{"formula": "elementary step N2_ads → 2 N_ads at the Si-terminated Mo5Si3(110) surface", "xc": "harmonic transition-state theory on optB88-vdW//rev-vdW-DF2", "remark": "the same calculation in rev-vdW-DF2 missed its lab check on barriers", "log10 of the forward rate coefficient in s⁻¹ at 200 °C": -1.6, "log10 of the forward rate coefficient in s⁻¹ at 300 °C": 0.8, "log10 of the forward rate coefficient in s⁻¹ at 400 °C": 2.5, "log10 of the backward rate constant in site⁻¹ s⁻¹ at 300 °C and unit coverages": -10.9, "log10 of the fraction of gas-phase collisions with the surface that lead to reaction at 300 °C": -10.8}
{"formula": "the reaction SiH2Cl2* → SiH2Cl* + Cl* on Si-terminated Mo3Si(110) precovered with 8.9 Si per nm²", "case": "1.35 nm² cell", "xc": "harmonic transition-state theory on rev-vdW-DF2", "remark": "this method missed its lab check on clean surfaces' barriers", "log10 of the forward rate coefficient in s⁻¹ at 200 °C": 5.3, "log10 of the forward rate coefficient in s⁻¹ at 300 °C": 6.4, "log10 of the forward rate coefficient in s⁻¹ at 400 °C": 7.2, "log10 of the backward rate constant in site⁻¹ s⁻¹ at 300 °C and unit coverages": -0.2, "log10 of the fraction of gas-phase collisions with the surface that lead to reaction at 300 °C": -5.6}
{"formula": "reaction Al(C2H5)3* + RuCl4* → Al(C2H5)3Cl* + RuCl3* on the Al/Ru-terminated RuAl(110) surface", "xc": "harmonic transition-state theory on rev-vdW-DF2", "remark": "this method missed its lab check on barriers; close to its periodic image, so may depend on the cell's size; the path's real top is probably higher; only an estimate, as no saddle converged; further bonds break past the saddle", "log10(kf/s⁻¹) at 200 °C, per site at unit coverages": -6.7, "log10(kf/s⁻¹) at 300 °C, per site at unit coverages": -3.3, "log10(kf/s⁻¹) at 400 °C, per site at unit coverages": -0.9}
{"formula": "the reaction Ru(C2H5)Cp(CO)2* + O* → Ru(CH3CH)Cp(CO)2* + OH* on Ru(0001) precovered with 7.5 O per nm²", "case": "1.59 nm² cell", "xc": "harmonic transition-state theory on optB88-vdW//rev-vdW-DF2", "remark": "the same calculation in rev-vdW-DF2 missed its lab check on clean surfaces' barriers; an adsorbed state may be short-lived; may be too fast, as any rise to the separated fragments isn't counted", "log10(kf/s⁻¹) at 200 °C, per site at unit coverages": -3.2, "log10(kf/s⁻¹) at 300 °C, per site at unit coverages": -0.5, "log10(kf/s⁻¹) at 400 °C, per site at unit coverages": 1.4}
{"formula": "the reaction Ti(CH3)2* → Ti(CH3)* + CH3* on Si-terminated C49-TiSi2(021) (axes a < c < b)", "xc": "harmonic transition-state theory on RPBE//rev-vdW-DF2", "remark": "a bond is so stretched that an adsorbate may be little more than its pieces", "log10 of the forward rate coefficient in s⁻¹ at 200 °C": 12.8, "log10 of the forward rate coefficient in s⁻¹ at 300 °C": 12.7, "log10 of the forward rate coefficient in s⁻¹ at 400 °C": 12.7}
{"formula": "ligand loss from adsorbed Ti(CH3CH(CH3)O)3 to adsorbed Ti(CH3CH(CH3)O)2 plus adsorbed CH3CH(CH3)O on the Si/Ti-terminated (0001) surface of Ti5Si3", "xc": "harmonic transition-state theory on r2SCAN+rVV10//rev-vdW-DF2", "remark": "the same calculation in rev-vdW-DF2 missed its lab check on barriers; run without spin, with rev-vdW-DF2's change with spin added; the program warned about an electronic state", "log10 of the forward rate coefficient in s⁻¹ at 200 °C": 6.6, "log10 of the forward rate coefficient in s⁻¹ at 300 °C": 7.7, "log10 of the forward rate coefficient in s⁻¹ at 400 °C": 8.5, "log10 of the backward rate constant in site⁻¹ s⁻¹ at 300 °C and unit coverages": 0.8}
{"formula": "reaction SiHCl3* → SiHCl2* + Cl* on Si-terminated MnP-type RhSi(011) (axes b < a < c) precovered with 7.6 Cl per nm²", "case": "surface cell area 1.58 nm²", "xc": "harmonic transition-state theory on RPBE//rev-vdW-DF2", "remark": "the layer rearranges into a higher form than its reference, and a lower one may exist; may be too fast, as any rise to the separated fragments isn't counted; the reactant is unbound in this method, so this means little", "log10 of the forward rate coefficient in s⁻¹ at 200 °C": -24.3, "log10 of the forward rate coefficient in s⁻¹ at 300 °C": -18.0, "log10 of the forward rate coefficient in s⁻¹ at 400 °C": -13.6}
{"formula": "the reaction Ti(CH3)Cl3* → TiCl3* + CH3* on Al-terminated γ-TiAl(110) precovered with 17.5 Al per nm²", "case": "1.37 nm² cell", "xc": "harmonic transition-state theory on RPBE//rev-vdW-DF2", "remark": "the path may rise further; only an estimate, as no saddle converged; may be too fast, as any rise to the separated fragments isn't counted; the reactant is unbound in this method, so this means little", "log10 of the forward rate coefficient in s⁻¹ at 200 °C": 10.8, "log10 of the forward rate coefficient in s⁻¹ at 300 °C": 11.1, "log10 of the forward rate coefficient in s⁻¹ at 400 °C": 11.3}
{"formula": "reaction Ni(CH2CHCH2)(Cp)* → Ni(Cp)* + CH2CHCH2* on Ni-terminated δ-Ni2Si(100) (axes b < a < c) precovered with 4.8 I per nm²", "case": "surface cell area 1.05 nm²", "xc": "harmonic transition-state theory on r2SCAN+rVV10//rev-vdW-DF2", "remark": "the same calculation in rev-vdW-DF2 missed its lab check on clean surfaces' barriers; a lower path may have been missed; DFT didn't follow the whole path; may be too fast, as any rise to the separated fragments isn't counted", "log10 of the forward rate coefficient in s⁻¹ at 200 °C": 2.1, "log10 of the forward rate coefficient in s⁻¹ at 300 °C": 3.8, "log10 of the forward rate coefficient in s⁻¹ at 400 °C": 5.0, "log₁₀ of the reaction probability per gas-surface collision at 300 °C, without blocking by the layer": -5.7}
{"formula": "N2H4* decomposition to NH2NH* and H* on the (111) face of iridium carrying 3.1 acetylacetonate groups per square nanometer", "case": "1.61 nm² cell, acac: acetylacetonate", "xc": "harmonic transition-state theory on optB88-vdW//rev-vdW-DF2", "remark": "the same calculation in rev-vdW-DF2 missed its lab check on clean surfaces' barriers; the layer rearranges into a higher form than its reference, and a lower one may exist; the layer has a lower arrangement that the search missed; the barrier may be too high, as the path starts above the reactants' lowest state; the search may have missed a lower arrangement of the layer", "log10 of the forward rate coefficient in s⁻¹ at 200 °C": 4.6, "log10 of the forward rate coefficient in s⁻¹ at 300 °C": 6.1, "log10 of the forward rate coefficient in s⁻¹ at 400 °C": 7.2}
{"formula": "reaction Rh(acac)(cod)* → Rh(CH3C(O)CHC(CH2)O)(cod)* + H* on Rh(211) precovered with 11.2 B per nm²", "case": "1.78 nm² cell, acac: acetylacetonate, cod: 1,5-cyclooctadiene", "xc": "harmonic transition-state theory on r2SCAN+rVV10//rev-vdW-DF2", "remark": "the same calculation in rev-vdW-DF2 missed its lab check on clean surfaces' barriers; the surface itself rearranges; the slab's lower magnetic state isn't used; may be too fast, as any rise to the separated fragments isn't counted", "log10 of the forward rate coefficient in s⁻¹ at 200 °C": 8.3, "log10 of the forward rate coefficient in s⁻¹ at 300 °C": 9.1, "log10 of the forward rate coefficient in s⁻¹ at 400 °C": 9.6, "log10 of the fraction of gas-phase collisions with the surface that lead to reaction at 300 °C": 0.0}
{"formula": "the reaction Si2H6* + Cl* → SiH3SiH2* + HCl* on Si-terminated IrSi(011) (axes b < a < c) precovered with 8.9 Cl per nm²", "case": "1.57 nm² cell", "xc": "harmonic transition-state theory on r2SCAN+rVV10//rev-vdW-DF2", "remark": "the same calculation in rev-vdW-DF2 missed its lab check on clean surfaces' barriers", "log10(kf/s⁻¹) at 200 °C, per site at unit coverages": -3.1, "log10(kf/s⁻¹) at 300 °C, per site at unit coverages": -0.6, "log10(kf/s⁻¹) at 400 °C, per site at unit coverages": 1.2, "log10 of the backward rate constant in site⁻¹ s⁻¹ at 300 °C and unit coverages": -9.5}
{"formula": "reaction SiCl3OCH(CH2N(CH3)2)(CH3)* ⟶ dmap* + SiCl3* on a NiSi(010) slab terminated by Ni and Si (cell axes ordered b < a < c)", "case": "dmap: 1-dimethylamino-2-propoxide", "xc": "harmonic transition-state theory on optB88-vdW//rev-vdW-DF2", "remark": "the same calculation in rev-vdW-DF2 missed its lab check on barriers; the surface itself rearranges; it probably has a faster way to split; only an estimate, as no saddle converged", "log10 of the forward rate coefficient in s⁻¹ at 200 °C": 2.1, "log10 of the forward rate coefficient in s⁻¹ at 300 °C": 3.8, "log10 of the forward rate coefficient in s⁻¹ at 400 °C": 5.1, "log10 of the backward rate constant in site⁻¹ s⁻¹ at 300 °C and unit coverages": -4.2, "log10 of the fraction of gas-phase collisions with the surface that lead to reaction at 300 °C": -2.8}
{"formula": "surface reaction SiF2N(CH3)2_ads → N(CH3)2_ads + SiF2_ads at the Co/Si-terminated (110) surface of CoSi2", "xc": "harmonic transition-state theory on optB88-vdW//rev-vdW-DF2", "remark": "the same calculation in rev-vdW-DF2 missed its lab check on barriers; the saddle has no imaginary mode on a rigid slab", "log10 of the forward rate coefficient in s⁻¹ at 200 °C": 6.7, "log10 of the forward rate coefficient in s⁻¹ at 300 °C": 7.8, "log10 of the forward rate coefficient in s⁻¹ at 400 °C": 8.7, "log10 of the backward rate constant in site⁻¹ s⁻¹ at 300 °C and unit coverages": 8.5}
{"formula": "elementary step cyclo[CH2CH2CH2CH2CH2CH]* → cyclo[CH2CH2CH2CH2CHCH]* + H* on tetragonal MoSi2(110) with mixed Mo/Si termination", "xc": "harmonic transition-state theory on optB88-vdW//rev-vdW-DF2", "remark": "the same calculation in rev-vdW-DF2 missed its lab check on barriers; the barrier may be too low, as DFT didn't follow the whole path", "log10 of the forward rate coefficient in s⁻¹ at 200 °C": 5.4, "log10 of the forward rate coefficient in s⁻¹ at 300 °C": 6.8, "log10 of the forward rate coefficient in s⁻¹ at 400 °C": 7.8, "log10 of the backward rate constant in site⁻¹ s⁻¹ at 300 °C and unit coverages": 5.6}
{"formula": "the reaction CH3C(CH2)CH2* → tmm* + H* on Al-terminated NiAl(100)", "case": "tmm: trimethylenemethane", "xc": "harmonic transition-state theory on RPBE//rev-vdW-DF2", "log10 of the forward rate coefficient in s⁻¹ at 200 °C": 5.8, "log10 of the forward rate coefficient in s⁻¹ at 300 °C": 7.1, "log10 of the forward rate coefficient in s⁻¹ at 400 °C": 8.0, "log10 of the backward rate constant in site⁻¹ s⁻¹ at 300 °C and unit coverages": 1.6}
{"formula": "dissociation of adsorbed CHCHCHCHCCH into adsorbed CHCCHCHCHC and H on the N/Ti-terminated TiN(100) surface", "xc": "harmonic transition-state theory on RPBE//rev-vdW-DF2", "log10 of the forward rate coefficient in s⁻¹ at 200 °C": -0.6, "log10 of the forward rate coefficient in s⁻¹ at 300 °C": 1.8, "log10 of the forward rate coefficient in s⁻¹ at 400 °C": 3.4, "log10 of the backward rate constant in site⁻¹ s⁻¹ at 300 °C and unit coverages": 9.2}
{"formula": "cleavage of chlorine from surface-bound AlCl2I, with AlClI and Cl both staying adsorbed, on Ni2Al3(10-11) terminated by aluminum", "xc": "harmonic transition-state theory on r2SCAN+rVV10//rev-vdW-DF2", "remark": "the same calculation in rev-vdW-DF2 missed its lab check on barriers", "log10 of the forward rate coefficient in s⁻¹ at 200 °C": 8.2, "log10 of the forward rate coefficient in s⁻¹ at 300 °C": 9.1, "log10 of the forward rate coefficient in s⁻¹ at 400 °C": 9.7, "log10 of the backward rate constant in site⁻¹ s⁻¹ at 300 °C and unit coverages": 9.7, "log10 of the fraction of gas-phase collisions with the surface that lead to reaction at 300 °C": 0.0}
{"formula": "dissociation of adsorbed ScBr3 into adsorbed ScBr2 and Br on Al/Sc-terminated Al3Sc(111) at a preadsorbed Sc coverage of 10.3 nm⁻²", "case": "surface cell area 1.16 nm²", "xc": "harmonic transition-state theory on rev-vdW-DF2", "remark": "this method missed its lab check on clean surfaces' barriers; an adsorbed state may be short-lived; it may split as it lands; may be too fast, as any rise to the separated fragments isn't counted", "log10 of the forward rate coefficient in s⁻¹ at 200 °C": 9.5, "log10 of the forward rate coefficient in s⁻¹ at 300 °C": 10.0, "log10 of the forward rate coefficient in s⁻¹ at 400 °C": 10.4}
{"formula": "H-transfer step from adsorbed CCHCHCHCHC to the Pt(111) surface, CCHCHCHCHC* → CCHCHCHCC* + H*", "xc": "harmonic transition-state theory on RPBE//rev-vdW-DF2", "log10 of the forward rate coefficient in s⁻¹ at 200 °C": -0.9, "log10 of the forward rate coefficient in s⁻¹ at 300 °C": 1.5, "log10 of the forward rate coefficient in s⁻¹ at 400 °C": 3.3, "log10 of the backward rate constant in site⁻¹ s⁻¹ at 300 °C and unit coverages": 5.3}
{"formula": "the reaction CpH* → (Cp)* + H* on Si-terminated HfSi(210) (axes b < c < a)", "xc": "harmonic transition-state theory on RPBE//rev-vdW-DF2", "remark": "the saddle is mainly another motion than the bond's breaking", "log10 of the forward rate coefficient in s⁻¹ at 200 °C": 11.0, "log10 of the forward rate coefficient in s⁻¹ at 300 °C": 11.4, "log10 of the forward rate coefficient in s⁻¹ at 400 °C": 11.7, "log10 of the backward rate constant in site⁻¹ s⁻¹ at 300 °C and unit coverages": 3.5, "log10 of the fraction of gas-phase collisions with the surface that lead to reaction at 300 °C": -7.5}
{"formula": "the reaction Al(N(CH3)2)(Cp)* → Al(Cp)* + N(CH3)2* on Al/Ir-terminated IrAl(110)", "xc": "harmonic transition-state theory on RPBE//rev-vdW-DF2", "remark": "an adsorbate's ring lies on the surface, and has nearly left its metal; the barrier may be far too high, as the path may not begin at the reactant's lowest pose", "log10 of the forward rate coefficient in s⁻¹ at 200 °C": 3.0, "log10 of the forward rate coefficient in s⁻¹ at 300 °C": 4.9, "log10 of the forward rate coefficient in s⁻¹ at 400 °C": 6.2}
{"formula": "decomposition of CH2CHCH2* to CH2CHCH* + H* over Al/Rh-terminated RhAl(110) in the presence of coadsorbed AlCl (5.9 nm⁻²)", "case": "surface cell area 1.01 nm²", "xc": "harmonic transition-state theory on optB88-vdW//rev-vdW-DF2", "remark": "the same calculation in rev-vdW-DF2 missed its lab check on clean surfaces' barriers; an adsorbed state may be short-lived; a lower path, on which other bonds change too, may exist; only an estimate, as no saddle converged", "log10 of the forward rate coefficient in s⁻¹ at 200 °C": -2.2, "log10 of the forward rate coefficient in s⁻¹ at 300 °C": 0.6, "log10 of the forward rate coefficient in s⁻¹ at 400 °C": 2.5, "log10 of the backward rate constant in site⁻¹ s⁻¹ at 300 °C and unit coverages": 10.5}
{"formula": "the reaction SiH3SiH2SiH2* → SiH2SiH2* + SiH3* on Sc/Si-terminated ScSi(010) (axes c < a < b)", "xc": "harmonic transition-state theory on optB88-vdW//rev-vdW-DF2", "remark": "the same calculation in rev-vdW-DF2 missed its lab check on barriers; an adsorbate has partly split", "log10 of the forward rate coefficient in s⁻¹ at 200 °C": 8.1, "log10 of the forward rate coefficient in s⁻¹ at 300 °C": 8.8, "log10 of the forward rate coefficient in s⁻¹ at 400 °C": 9.4}
{"formula": "reaction cyclo[CCCHCHCH]* → CCHCHCHC* on Al-terminated D023-ZrAl3(110)", "xc": "harmonic transition-state theory on optB88-vdW//rev-vdW-DF2", "remark": "the same calculation in rev-vdW-DF2 missed its lab check on barriers", "log10 of the forward rate coefficient in s⁻¹ at 200 °C": 3.9, "log10 of the forward rate coefficient in s⁻¹ at 300 °C": 5.6, "log10 of the forward rate coefficient in s⁻¹ at 400 °C": 6.8, "log10 kb(300 °C) in s⁻¹, backward reaction": 9.4}
{"formula": "reaction HI* → H* + I* on Al/Cu-terminated θ-CuAl2(101)", "xc": "harmonic transition-state theory on r2SCAN+rVV10//rev-vdW-DF2", "remark": "the same calculation in rev-vdW-DF2 missed its lab check on barriers; the saddle is mainly another motion than the bond's breaking", "log10 of the forward rate coefficient in s⁻¹ at 200 °C": 12.5, "log10 of the forward rate coefficient in s⁻¹ at 300 °C": 12.6, "log10 of the forward rate coefficient in s⁻¹ at 400 °C": 12.6, "log10 of the backward rate constant in site⁻¹ s⁻¹ at 300 °C and unit coverages": -4.3, "log10 of the fraction of gas-phase collisions with the surface that lead to reaction at 300 °C": -0.1}
{"formula": "the reaction Si2H6* → SiH3SiH2* + H* on Si-terminated PtSi(011) (axes b < a < c) precovered with 5.1 F per nm²", "case": "1.58 nm² cell", "xc": "harmonic transition-state theory on optB88-vdW//rev-vdW-DF2", "remark": "the same calculation in rev-vdW-DF2 missed its lab check on clean surfaces' barriers; it may split as it lands", "log10 of the forward rate coefficient in s⁻¹ at 200 °C": 7.9, "log10 of the forward rate coefficient in s⁻¹ at 300 °C": 8.7, "log10 of the forward rate coefficient in s⁻¹ at 400 °C": 9.2}
{"formula": "reaction Al(N(CH3)2)2(acac)* → Al(N(CH3)2)(acac)* + N(CH3)2* on Al/Cu-terminated η2-CuAl(001) (axes b < c < a)", "case": "acac: acetylacetonate", "xc": "harmonic transition-state theory on optB88-vdW//rev-vdW-DF2", "remark": "the same calculation in rev-vdW-DF2 missed its lab check on barriers", "log10 of the forward rate coefficient in s⁻¹ at 200 °C": 8.8, "log10 of the forward rate coefficient in s⁻¹ at 300 °C": 9.6, "log10 of the forward rate coefficient in s⁻¹ at 400 °C": 10.2, "log10 of the backward rate constant in site⁻¹ s⁻¹ at 300 °C and unit coverages": 9.5, "log10 of the fraction of gas-phase collisions with the surface that lead to reaction at 300 °C": 0.0}
{"formula": "elementary step *BOC(CH3)(CHC(CH3)(O)) → *acac + *B over Mo(111)", "case": "acac: acetylacetonate", "xc": "harmonic transition-state theory on RPBE//rev-vdW-DF2", "log10 of the forward rate coefficient in s⁻¹ at 200 °C": 4.8, "log10 of the forward rate coefficient in s⁻¹ at 300 °C": 6.2, "log10 of the forward rate coefficient in s⁻¹ at 400 °C": 7.2, "log10 of the backward rate constant in site⁻¹ s⁻¹ at 300 °C and unit coverages": 4.3}
{"formula": "decomposition of TaF5* to TaF4* + F* over aluminum-terminated Al3Ta(110) with preadsorbed tantalum (17.9 atoms/nm²)", "case": "surface cell area 1.4 nm²", "xc": "harmonic transition-state theory on rev-vdW-DF2", "remark": "this method missed its lab check on clean surfaces' barriers; an adsorbed state may be short-lived; it may split as it lands; may be too fast, as any rise to the separated fragments isn't counted", "log10 of the forward rate coefficient in s⁻¹ at 200 °C": 11.2, "log10 of the forward rate coefficient in s⁻¹ at 300 °C": 11.5, "log10 of the forward rate coefficient in s⁻¹ at 400 °C": 11.7}
{"formula": "adsorbed W(C6H6) reacting with adsorbed O to give adsorbed W and adsorbed cyclo[CH(O)CHCHCHCHCH] on W(110)", "xc": "harmonic transition-state theory on r2SCAN+rVV10//rev-vdW-DF2", "remark": "the same calculation in rev-vdW-DF2 missed its lab check on barriers; an adsorbate's ring lies on the surface, and has nearly left its metal; the barrier may be far too high, as the path may not begin at the reactant's lowest pose; only an estimate, as no saddle converged", "log10(kf/s⁻¹) at 200 °C, per site at unit coverages": -15.8, "log10(kf/s⁻¹) at 300 °C, per site at unit coverages": -10.8, "log10(kf/s⁻¹) at 400 °C, per site at unit coverages": -7.2}
{"formula": "reaction Ta(N(CH3)2)5* → Ta(N(CH3)2)4* + N(CH3)2* on N-terminated ε-TaN(10-11)", "xc": "harmonic transition-state theory on rev-vdW-DF2", "remark": "this method missed its lab check on barriers", "log10 of the forward rate coefficient in s⁻¹ at 200 °C": 10.8, "log10 of the forward rate coefficient in s⁻¹ at 300 °C": 11.3, "log10 of the forward rate coefficient in s⁻¹ at 400 °C": 11.6, "log10 of the backward rate constant in site⁻¹ s⁻¹ at 300 °C and unit coverages": -11.1}